Crystal & Symmetry & System & Theory & Remark & Result \\
\hline
SrB4O6F2 & P-1 & electron carriers & r2SCAN with spin–orbit coupling & - & highest power factor over relaxation time (300 K) 3.4 ×10¹⁰ W/(m K² s); highest power factor over relaxation time (600 K) 9.5 ×10¹⁰ W/(m K² s); highest power factor over relaxation time (900 K) 17 ×10¹⁰ W/(m K² s) \\
Ca2VO3(AsO4) & Cm & valence-band holes & r2SCAN with spin–orbit coupling & - & highest power factor over relaxation time (300 K) 9.0 ×10¹⁰ W/(m K² s); highest power factor over relaxation time (600 K) 15 ×10¹⁰ W/(m K² s); highest power factor over relaxation time (900 K) 15 ×10¹⁰ W/(m K² s) \\
BaTe & Pm-3m & electron carriers & r2SCAN with spin–orbit coupling & The undoped crystal's own electrons and holes change the coefficient by 10 μV/K or more up to 10¹⁸ per cm³ at 900 K, and the second set's often at heavier doping and lower temperature too. Those values hang on the gap, and on giving electrons and holes the same relaxation time. r2SCAN usually makes a gap too narrow. HSE06 gives these bands a gap of 1.42 eV & highest power factor over relaxation time (300 K) 7.1 ×10¹⁰ W/(m K² s); highest power factor over relaxation time (600 K) 25 ×10¹⁰ W/(m K² s); highest power factor over relaxation time (900 K) 51 ×10¹⁰ W/(m K² s) \\
wurtzite SiC & - & electron carriers & r2SCAN with spin–orbit coupling & - & highest power factor over relaxation time (with a coefficient of at least 100 microvolt per K, 600 K) 15 ×10¹⁰ W/(m K² s); highest power factor over relaxation time (with a coefficient of at least 100 microvolt per K, 900 K) 30 ×10¹⁰ W/(m K² s) \\
CdSiAsP & Cc & electron carriers & HSE06 with spin–orbit coupling & - & highest power factor over relaxation time (with a coefficient of at least 100 microvolt per K, 300 K) 2.6 ×10¹⁰ W/(m K² s); highest power factor over relaxation time (with a coefficient of at least 100 microvolt per K, 600 K) 38 ×10¹⁰ W/(m K² s) \\
NaBa3TaO6 & R-3c & valence-band holes & HSE06 with spin–orbit coupling & The holes are so heavy that they may hop rather than move in bands, which the calculation assumes & highest power factor over relaxation time (300 K) 14 ×10¹⁰ W/(m K² s); highest power factor over relaxation time (600 K) 15 ×10¹⁰ W/(m K² s); highest power factor over relaxation time (900 K) 14 ×10¹⁰ W/(m K² s) \\
SrYCuTe2S & Cmcm & electrons & r2SCAN with spin–orbit coupling & The undoped crystal's own electrons and holes change the coefficient by 10 μV/K or more up to 10¹⁸ per cm³ at 900 K, and the second set's often at heavier doping and lower temperature too. Those values hang on the gap, and on giving electrons and holes the same relaxation time. r2SCAN usually makes a gap too narrow. HSE06 gives these bands a gap of 1.04 eV & highest power factor over relaxation time (300 K) 3.2 ×10¹⁰ W/(m K² s); highest power factor over relaxation time (600 K) 8.7 ×10¹⁰ W/(m K² s); highest power factor over relaxation time (900 K) 16 ×10¹⁰ W/(m K² s) \\
β-Si3N4 & P6_3/m & valence-band holes & HSE06 with spin–orbit coupling & - & highest power factor over relaxation time (300 K) 8.3 ×10¹⁰ W/(m K² s); highest power factor over relaxation time (600 K) 21 ×10¹⁰ W/(m K² s); highest power factor over relaxation time (900 K) 37 ×10¹⁰ W/(m K² s) \\
Ba4Bi2O & I4mm & valence-band holes & r2SCAN with spin–orbit coupling & The undoped crystal's own electrons and holes change the coefficient by 10 μV/K or more up to 10¹⁸ per cm³ at 600 K and up to 10¹⁹ at 900 K, and the second set's often at heavier doping and lower temperature too. Those values hang on the gap, and on giving electrons and holes the same relaxation time. r2SCAN usually makes a gap too narrow. HSE06 gives these bands a gap of 0.49 eV & highest power factor over relaxation time (300 K) 3.3 ×10¹⁰ W/(m K² s); highest power factor over relaxation time (600 K) 7.5 ×10¹⁰ W/(m K² s); highest power factor over relaxation time (900 K) 11 ×10¹⁰ W/(m K² s) \\
triclinic BiTaO4 & - & valence-band holes & HSE06 with spin–orbit coupling & - & highest power factor over relaxation time (300 K) 7.4 ×10¹⁰ W/(m K² s); highest power factor over relaxation time (600 K) 12 ×10¹⁰ W/(m K² s); highest power factor over relaxation time (900 K) 15 ×10¹⁰ W/(m K² s) \\
BiMg2O2(PO4) & Cmcm & electron carriers & r2SCAN with spin–orbit coupling & - & highest power factor over relaxation time (300 K) 11 ×10¹⁰ W/(m K² s); highest power factor over relaxation time (600 K) 21 ×10¹⁰ W/(m K² s); highest power factor over relaxation time (900 K) 27 ×10¹⁰ W/(m K² s) \\
Ca3Ge2As4 & P2_1/c & valence-band holes & DFT-HSE06 & - & highest power factor over relaxation time (300 K) 3.9 ×10¹⁰ W/(m K² s); highest power factor over relaxation time (600 K) 10 ×10¹⁰ W/(m K² s); highest power factor over relaxation time (900 K) 16 ×10¹⁰ W/(m K² s) \\
Al2SiSe & I-42d & electrons & r2SCAN with spin–orbit coupling & - & highest power factor over relaxation time (with a coefficient of at least 100 microvolt per K, 300 K) 6.4 ×10¹⁰ W/(m K² s) \\
CaGaTaO5 & C2/c & electron carriers & HSE06 with spin–orbit coupling & - & highest power factor over relaxation time (with a coefficient of at least 100 microvolt per K, 300 K) 4.3 ×10¹⁰ W/(m K² s) \\
Sr3Sn2O7 & Cmcm & electron carriers & HSE06 with spin–orbit coupling & - & highest power factor over relaxation time (300 K) 2.7 ×10¹⁰ W/(m K² s); highest power factor over relaxation time (600 K) 7.5 ×10¹⁰ W/(m K² s); highest power factor over relaxation time (900 K) 13 ×10¹⁰ W/(m K² s) \\
ordered Cd0.8Zn0.2O & R3m & electron carriers & HSE06 with spin–orbit coupling & - & highest power factor over relaxation time (300 K) 1.6 ×10¹⁰ W/(m K² s); highest power factor over relaxation time (600 K) 4.5 ×10¹⁰ W/(m K² s); highest power factor over relaxation time (900 K) 8.1 ×10¹⁰ W/(m K² s) \\
Sr3Al3Ge2SbO14 & P321 & electron carriers & HSE06 with spin–orbit coupling & - & highest power factor over relaxation time (300 K) 2.7 ×10¹⁰ W/(m K² s); highest power factor over relaxation time (600 K) 7.4 ×10¹⁰ W/(m K² s); highest power factor over relaxation time (900 K) 13 ×10¹⁰ W/(m K² s) \\
Cu2HgSiSe2S2 & Fmm2 & electron carriers & HSE06 with spin–orbit coupling & - & highest power factor over relaxation time (300 K) 3.3 ×10¹⁰ W/(m K² s); highest power factor over relaxation time (600 K) 13 ×10¹⁰ W/(m K² s); highest power factor over relaxation time (900 K) 26 ×10¹⁰ W/(m K² s) \\
Y4Te3Se2S2 & C2/m & holes & HSE06 with spin–orbit coupling & - & highest power factor over relaxation time (300 K) 17 ×10¹⁰ W/(m K² s); highest power factor over relaxation time (600 K) 24 ×10¹⁰ W/(m K² s); highest power factor over relaxation time (900 K) 24 ×10¹⁰ W/(m K² s) \\
BiGa2BO6 & C2/c & electrons & r2SCAN with spin–orbit coupling & - & highest power factor over relaxation time (300 K) 10 ×10¹⁰ W/(m K² s); highest power factor over relaxation time (600 K) 19 ×10¹⁰ W/(m K² s); highest power factor over relaxation time (900 K) 22 ×10¹⁰ W/(m K² s) \\
AgCuIn2S4 & I-42m & valence-band holes & HSE06 with spin–orbit coupling & - & highest power factor over relaxation time (300 K) 14 ×10¹⁰ W/(m K² s); highest power factor over relaxation time (600 K) 42 ×10¹⁰ W/(m K² s); highest power factor over relaxation time (900 K) 67 ×10¹⁰ W/(m K² s) \\
CuInZrSe2S & Cmcm & valence-band holes & HSE06 with spin–orbit coupling & - & highest power factor over relaxation time (300 K) 7.2 ×10¹⁰ W/(m K² s); highest power factor over relaxation time (600 K) 20 ×10¹⁰ W/(m K² s); highest power factor over relaxation time (900 K) 31 ×10¹⁰ W/(m K² s) \\
ZnAl2Se2S2 & C2 & valence-band holes & HSE06 with spin–orbit coupling & - & highest power factor over relaxation time (300 K) 23 ×10¹⁰ W/(m K² s); highest power factor over relaxation time (600 K) 42 ×10¹⁰ W/(m K² s); highest power factor over relaxation time (900 K) 52 ×10¹⁰ W/(m K² s) \\
Zn3InAlSe6 & R3 & valence-band holes & HSE06 with spin–orbit coupling & - & highest power factor over relaxation time (with a coefficient of at least 100 microvolt per K, 300 K) 5.1 ×10¹⁰ W/(m K² s) \\
Ba2BiVO6 & Cmc2_1 & electron carriers & r2SCAN with spin–orbit coupling & - & highest power factor over relaxation time (300 K) 9.9 ×10¹⁰ W/(m K² s); highest power factor over relaxation time (600 K) 15 ×10¹⁰ W/(m K² s); highest power factor over relaxation time (900 K) 16 ×10¹⁰ W/(m K² s) \\
chalcopyrite ZnSnAs2 & - & valence-band holes & HSE06 with spin–orbit coupling & - & highest power factor over relaxation time (300 K) 7.8 ×10¹⁰ W/(m K² s); highest power factor over relaxation time (600 K) 28 ×10¹⁰ W/(m K² s); highest power factor over relaxation time (900 K) 55 ×10¹⁰ W/(m K² s) \\
LiTaO3 & P2_13 & valence-band holes & HSE06 with spin–orbit coupling & - & highest power factor over relaxation time (300 K) 32 ×10¹⁰ W/(m K² s); highest power factor over relaxation time (600 K) 35 ×10¹⁰ W/(m K² s); highest power factor over relaxation time (900 K) 35 ×10¹⁰ W/(m K² s) \\
KSbO2 & C2/c & electron carriers & r2SCAN with spin–orbit coupling & - & highest power factor over relaxation time (300 K) 3.5 ×10¹⁰ W/(m K² s); highest power factor over relaxation time (600 K) 9.5 ×10¹⁰ W/(m K² s); highest power factor over relaxation time (900 K) 17 ×10¹⁰ W/(m K² s) \\
scheelite YNbO4 & - & electron carriers & r2SCAN with spin–orbit coupling & - & highest power factor over relaxation time (300 K) 19 ×10¹⁰ W/(m K² s); highest power factor over relaxation time (600 K) 33 ×10¹⁰ W/(m K² s); highest power factor over relaxation time (900 K) 36 ×10¹⁰ W/(m K² s) \\
kappa-Al2O3 & - & valence-band holes & r2SCAN with spin–orbit coupling & The holes are so heavy that they may hop rather than move in bands, which the calculation assumes & highest power factor over relaxation time (300 K) 12 ×10¹⁰ W/(m K² s); highest power factor over relaxation time (600 K) 13 ×10¹⁰ W/(m K² s); highest power factor over relaxation time (900 K) 12 ×10¹⁰ W/(m K² s) \\
Ca2LaSbO6 & P2_1/c & electron carriers & r2SCAN with spin–orbit coupling & - & highest power factor over relaxation time (300 K) 11 ×10¹⁰ W/(m K² s); highest power factor over relaxation time (600 K) 29 ×10¹⁰ W/(m K² s); highest power factor over relaxation time (900 K) 44 ×10¹⁰ W/(m K² s) \\
AlSiCN & P3m1 & electrons & HSE06 with spin–orbit coupling & - & highest power factor over relaxation time (300 K) 21 ×10¹⁰ W/(m K² s); highest power factor over relaxation time (600 K) 57 ×10¹⁰ W/(m K² s); highest power factor over relaxation time (900 K) 100 ×10¹⁰ W/(m K² s) \\